Task: estimate the LAK on r2SCAN geometries result for SiC (polytype 3C, space group F-43m, dopant O, Si-site dopant occupancy 3.12%, concentration 1.5×10²¹ cm⁻³) (host at its undoped r2SCAN lattice constants, regularly spaced neutral dopants with local mm2 symmetry, without spin-orbit effects) (remark: not checked against measurements).
Answer: computed mean energy of the lowest majority-spin impurity band in the gap (above the valence band edge) 0.15 eV, computed bottom of the lowest majority-spin impurity band in the gap (above the valence band edge) -0.04 eV, computed top of the lowest majority-spin impurity band in the gap (above the valence band edge) 0.26 eV, filling of the lowest majority-spin impurity band in the gap 100 %, share on O of the lowest majority-spin impurity band in the gap 16 % and share on O's neighbors of the lowest majority-spin impurity band in the gap 42 %

Task: estimate the r2SCAN result for Zn-substituted 3C-SiC (F-43m, 1.56% of the C sublattice, dopant concentration 7.6×10²⁰ cm⁻³) (periodic charge-neutral doping, pristine r2SCAN lattice constants, SOC not included) (remark: not checked against measurements).
Answer: computed mean energy of the lowest majority-spin impurity band in the gap (above the valence band edge) 1.05 eV, computed bottom of the lowest majority-spin impurity band in the gap (above the valence band edge) 0.90 eV, computed top of the lowest majority-spin impurity band in the gap (above the valence band edge) 1.50 eV, filling of the lowest majority-spin impurity band in the gap 100 %, share on Zn of the lowest majority-spin impurity band in the gap 28 % and share on Zn's neighbors of the lowest majority-spin impurity band in the gap 29 %

Task: estimate the LAK on r2SCAN geometries result for V-doped β-Ga₂O₃ (C2/m, 8.33% of Ga sites substituted, 3.2×10²¹ cm⁻³) (neutral dopant in a periodic supercell, site coordinated by 6 O, undoped r2SCAN lattice parameters, without SOC) (remark: not checked against measurements).
Answer: computed mean energy of the lowest majority-spin impurity band in the gap (above the valence band edge) 1.98 eV, computed bottom of the lowest majority-spin impurity band in the gap (above the valence band edge) 1.91 eV, computed top of the lowest majority-spin impurity band in the gap (above the valence band edge) 2.03 eV, filling of the lowest majority-spin impurity band in the gap 100 %, share on V of the lowest majority-spin impurity band in the gap 87 % and share on V's neighbors of the lowest majority-spin impurity band in the gap 7 %

Q: What does HSE06 on r2SCAN geometries give for silicon-doped cubic BN (space group F-43m), 1.56% N-site substitution, 1.3×10²¹ cm⁻³ (ordered doping, neutral 3m-symmetry centers, lattice parameters constrained to undoped r2SCAN values, excluding spin-orbit coupling) (remark: not checked against measurements; another form is close in energy, and other methods may prefer it)?
A: The computed mean energy of the lowest majority-spin impurity band in the gap (above the valence band edge) is 1.22 eV, the computed bottom of the lowest majority-spin impurity band in the gap (above the valence band edge) is 1.00 eV, the computed top of the lowest majority-spin impurity band in the gap (above the valence band edge) is 1.58 eV, the filling of the lowest majority-spin impurity band in the gap is 100 %, the share on Si of the lowest majority-spin impurity band in the gap is 26 % and the share on Si's neighbors of the lowest majority-spin impurity band in the gap is 32 %.